Calculations on the neutral v(Sr) defect (12-fold site) in Sr3Pd4Sb4 (space group Immm) (33-atom host supercell) with PBEsol yield a density of states N(E) averaged over approximately EF ± 0.4 eV of 0.506 states/eV per atom.
With HSE06, we obtain for the neutral Cu(Ti) defect (next to 8 Ru) in Ti3Ru2Cu (space group P4/mmm) (24-atom host supercell) a density of states N(E) averaged over approximately EF ± 0.4 eV of 0.510 states/eV per atom.
Calculations on the In(Mg) defect (10-fold site) in Mg4PtSn (space group R-3m) (6.25% In substitution) with LDA (remark: doubtful: the k-mesh, or the interpolation on it, may be too coarse) yield a density of states N(E) averaged over approximately EF ± 0.4 eV of 0.366 states/eV per atom.
With PBEsol, we obtain for half-Heusler ZrNiBi a density of states N(E) averaged over approximately EF ± 0.4 eV of 0.732 states/eV per atom, a Hill-averaged shear modulus GH of 45.02 GPa, an isotropic Young's modulus in the Voigt–Reuss–Hill (VRH) scheme of 119.6 GPa, an elastic modulus C11 of 204.5 GPa, an elastic modulus C12 of 71.75 GPa and an elastic modulus C44 of 34.56 GPa.
Calculations on the neutral v(Si) defect in Co6AlSi (space group P4/mmm) (32-atom host supercell) with PBEsol yield a density of states N(E) averaged over approximately EF ± 0.4 eV of 1.247 states/eV per atom, a spin polarization near the Fermi level of -56.24 %, a M_tot per cell of 28.47 μ_B and a max. atomic spin moment ms of 1.684 μ_B.
Calculations on P substituting for Te (next to 3 Ag and 3 Sb) in Ag4GeSb3Te8 (space group R-3m) (1 in 16) with HSE06 yield a density of states N(E) averaged over approximately EF ± 0.4 eV of 0.249 states/eV per atom.
Calculations on Mn2SiGe (space group P21) with N12 yield a density of states N(E) averaged over approximately EF ± 0.4 eV of 0.819 states/eV per atom, a spin polarization near the Fermi level of -23.43 % and a max. atomic spin moment ms of 1.068 μ_B.
Calculations on the Ge(Al) defect (site 4 of 6) in IrPtNi4Al6 (space group P1) (1/18 substitution) with PBEsol yield a density of states N(E) averaged over approximately EF ± 0.4 eV of 0.380 states/eV per atom.
Calculations on the C(N) defect in CaLa2SnN (space group P2/m) (1/6 substitution) with r2SCAN yield a density of states N(E) averaged over approximately EF ± 0.4 eV of 0.410 states/eV per atom.
Calculations on Pt5SSe5Te4 (space group P3m1) with r2SCAN+D3(BJ)-ATM yield a density of states N(E) averaged over approximately EF ± 0.4 eV of 0.294 states/eV per atom.
With r2SCAN, we obtain for the neutral v(Hg) defect in HgSb2 (space group P-3m1) (27-atom host supercell) (remark: doubtful) a density of states N(E) averaged over approximately EF ± 0.4 eV of 0.288 states/eV per atom.
With HSE06, we obtain for the As(P) defect in TaRhP (space group Pnma) (1/8 substitution) a density of states N(E) averaged over approximately EF ± 0.4 eV of 0.372 states/eV per atom.